First-principles data

[DFT-PBEsol] LaPaO4 (I41/amd), (112) surface: surface energy γ = 0.72 J/m^2
[DFT-r2SCAN] HfTcSi2 (Pbam), (110) surface plane: surface energy γ = 1.91 J/m^2